Simulation summary

- MgV₂O₆(101̄) grown on WSe₂(0001), fit 2: r2SCAN+rVV10 work of separation 0.316 J/m², shortest distance across 3.07 Å, interface dipole 0.287 eV
- V₂AlC(0001) grown on Cu₂O(111): r2SCAN+rVV10 (remark: this method failed a lab check: work of separation) work of separation 4.57 J/m²
- MoC(101̄1) grown on LuTaO₄(010): r2SCAN+rVV10 shortest distance across 2.12 Å, interface dipole 0.415 eV
- P4/nmm PbBrF(001) on F-43m GaAs(100), fit 2: r2SCAN+rVV10 with HSE06 band edges valence offset (film less substrate) -2.88 eV, conduction offset (film less substrate) -0.930 eV
- film of Ba₂CaWO₆(001) on SrSnO₃(010): r2SCAN+rVV10 with HSE06 band edges valence offset (film less substrate) -0.110 eV, conduction offset (film less substrate) 0.561 eV
- junction between β-AlₓIn₁₋ₓGaO₃ (x = 0.75) and β-Al₀.₇₅In₀.₅Ga₀.₇₅O₃, (010) orientation, at the in-plane lattice constant of β-Al₀.₇₅In₀.₅Ga₀.₇₅O₃: a dielectric-dependent hybrid + spin-orbit coupling electron barrier from the first layer into the second -0.456 eV, calculated first layer's gap 5.41 eV, calculated second layer's gap 4.95 eV
- Li(110) grown on Ru₄Si₃(001): r2SCAN+rVV10 work of separation 2.53 J/m², shortest distance across 2.45 Å, contact potential -1.24 eV
- P6/mmm HfB2(10-11) on P63/mmc WSe2(0001): r2SCAN+rVV10 with HSE06 band edges (remark: this method failed a lab check: a barrier's change between two metals on one substrate) electron barrier 0.470 eV, hole barrier 0.946 eV